## AlN(10-10) with Al-NH2 and N-H surface groups, one on each top Al and N atom, reaction N-H* + N-AlMeCl* → (N)2AlCl* + CH4 (later ligand exchange; following N-H* + AlMe2Cl → N-AlMeCl* + CH4; the grafted Al is bonded to one N and one NH2 of the surface), in-plane supercell area 0.93 nm²
r²SCAN+rVV10 results
remark: not checked against measurements
reaction energy to separated products at the most favorable site found: 0.55 eV

## PdAl (P213)
PBEsol results
remark: not checked against measurements
electron-phonon interaction constant lambda: 0.195
transport electron-phonon coupling constant λtr: 0.199
logarithmically averaged phonon energy ħω_log: 20.7 meV

## beta-Si3N4 (P63/m), carbon–carbon complex (C(Si)–C(Si)), charge -1, spin 1/2, about C1 symmetry, nucleus: Si with 4 N at 1.73 to 1.78 Å, 2.99 Å from the atom with the most spin
PBEsol on HSE06 geometries results
remark: this charge is never the stable one
Voronoi spin population of the atom: 0.016 electrons

## W(110)/a-HfO2/W(110) (+6.2 O/nm²), W atom (bonded to 13 W at 2.51 to 3.17 Å; 2.3 Å into the electrode from the electrode's outer plane) in a stack
r2SCAN results
remark: one small model of the interface; the stack has a lower, rebuilt form
Bader partial charge q of tungsten (ground state): 0.08 e

## regular Al-O bonding site near the all-amorphous interface of ZrO2 on Al2O3, 1.0 Å into the amorphous Al2O3 from interface 1, total charge 0, reaction: among the atoms of Al-O + HF, a step that breaks Zr-F, Zr-F, O-Al, O-H and Al-O and forms O-H, Al-F and Al-F
r2SCAN results
remark: one path at one site in one model; a more direct path may be much lower; an end point may not be fully relaxed; not checked against measurements
ΔETS vs. neutral site + HF(g): 1.10 eV

## the reaction Ti(CH3CH(CH3)O)(NH3)* → Ti(CH3CH(CH3)O)(NH2)* + H* on N/Ti-terminated TiN(100)
r²SCAN+rVV10//rev-vdW-DF2 results
remark: this method puts whole depositions too far uphill
energy change of the surface reaction, each species adsorbed on its own: -1.14 eV

## InGaZnO4 (P2/m), selenium atom occupying an oxygen lattice site (Se(O)), Ga and Zn ordered in rows, charge +3, spin 1/2, on the O site with 1 Ga and 3 In at a mean 2.15 Å, about C1 symmetry, nucleus: In with 6 O at 2.15 to 2.27 Å, 3.2 Å from the atom with the most spin
HSE06 results
remark: this charge is never the stable one; the isotropic part lacks core polarization
indium-115 isotropic HFC constant: -51.8 MHz
b(¹¹⁵In) (A∥ = a + 2b): -1.62 MHz

## Ru (P63/mmc), step along [1-210] (that of faces tilted towards (10-10)) on the (10-11) surface, unreconstructed, terrace ending in a close pair of planes, one layer high, from the vicinal (30-32) surface with terraces 13.4 Å wide, lowest-energy edge termination in PBEsol, whose least coordinated atom is Ru with 8 neighbours
r²SCAN+rVV10 on rescaled PBEsol geometries results
remark: this method missed its lab check; depends on the convention for the terraces' area, here their perpendicular projection
ledge formation energy per edge repeat unit: 308 meV
step formation energy β per unit length: 114.0 meV/Å

## SiH2/Si(100)-(2×1)-H (one H bonded to each dimer atom), adsorbed as the whole molecule, 0.85 per square nanometre
HSE06-D3//r²SCAN+rVV10 results
remark: not checked against measurements; at best metastable, as a reacted form is lower in r2SCAN+rVV10
energy of adsorption, negative when adsorption is favorable: -1.28 eV

## gaseous TiF2Cl, name: chlorodifluorotitanium
PBE0-D3(BJ)//ωB97X-D3(BJ) results
remark: not checked against measurements; a ground state's spin is unsure
electron affinity (adiabatic): 1.41 eV
anion VDE: 1.91 eV

## elementary step SiH4* → SiH3* + H* on O-covered Mo(110) with 8.0 preadsorbed O atoms per nm², slab cell with a surface area of 1.12 nm²
harmonic transition-state theory on RPBE//rev-vdW-DF2 results
remark: the layer rearranges into a higher form than its reference, and a lower one may exist
log10(sr) at 300 °C, with sr the reactive sticking coefficient without blocking by the layer: 0.0

## (-111)-oriented monoclinic HfO2 after surface hydroxylation (2.3 × 10¹⁴ terminal and 2.3 × 10¹⁴ bridging OH groups/cm²), Hf atom (bonded to 4 O, and to 2 O of the surface) of intact adsorbed Hf(OMe)4, at a coverage of 0.76/nm²
PBEsol ΔSCF on r²SCAN+rVV10 geometries results
remark: its lab check passed, but had no case like this; a bond of the surface opens; less sure for a transition metal in a compound
Hf 4f7/2 binding energy shift relative to the substrate peak: 0.08 eV

## H2O adsorbed on fluorinated rutile GeO2(110), with 5.6 terminal F and 5.6 bridging F per nm², coverage 0.93 per nm², intact
r²SCAN+rVV10 results
minimum H-bond length, adsorbate O-H···F (H···acceptor distance): 2.00 angstrom
largest change in O-H bond length on adsorption: 0.004 angstrom

## aqueous cleavage of the Ge-N bond of Ge(OH)3-NHGeH3 (a cluster model of germanium oxynitride) by HF2⁻, 3 additional explicit water molecules, 1 M etchant, associative mechanism
ωB97M-V/C-PCM//B3LYP-D4 results
remark: this method missed its lab check; the change with temperature is unreliable
lg(k/s⁻¹) per bond from Eyring theory at 80 °C and c(etchant) = 1 mol/L: 6.0

## isolated neutral V–Pd atom pair, state: lowest found, energy reference: free atoms
scalar-relativistic r²SCAN results
remark: not checked against measurements; r2SCAN's free V atom has a configuration that isn't the lowest in CCSD(T)
interaction potential at an internuclear distance of 0.9 Å: 184.9 eV
interaction potential at an internuclear distance of 1 Å: 112.6 eV
interaction potential at an internuclear distance of 1.1 Å: 68.61 eV
interaction potential at an internuclear distance of 1.2 Å: 41.30 eV
interaction potential at an internuclear distance of 1.3 Å: 24.14 eV
interaction potential at an internuclear distance of 1.4 Å: 13.59 eV

## coincidence interface of B20 CoSi(001) with Ta-terminated WC-type TaN(0001), near-coincidence 8:21 cell, rotated through 0°, TaN layer under -0.5% and -1.5% in-plane strain
RPBE results
remark: not checked against measurements; an idealized interface; the interface was relaxed in a higher electronic state; its electronic or magnetic state is unsure
work of separation for cleavage within the CoSi, with its interfacial layer left attached: 2.58 J/m2